## Sb_6 cluster on the hydroxylated (-111) surface of monoclinic HfO2 with 2.3 nm⁻² terminal OH and 2.3 nm⁻² bridging OH, most stable of the structures adsorbed flat
r²SCAN+rVV10 results
closest Sb···Sb contact within the cluster: 2.67 angstrom
min. distance to a surface oxygen atom: 2.17 angstrom
net atomic charge summed over the cluster, Bader method: 0.27 e
cluster net spin magnetic moment from Hirshfeld analysis: 0.0 Bohr magnetons
energy to detach the cluster from the support with its shape held frozen (positive if bound): 2.22 eV

## a 5-atom Sb cluster on bare MgO(100), lowest heaped or upright form
r²SCAN+rVV10 results
closest Sb···Sb contact within the cluster: 2.84 angstrom
min. distance to a surface oxygen atom: 2.99 angstrom
net atomic charge summed over the cluster, Bader method: -0.09 e
cluster net spin magnetic moment from Hirshfeld analysis: 0.9 Bohr magnetons
energy to detach the cluster from the support with its shape held frozen (positive if bound): 0.92 eV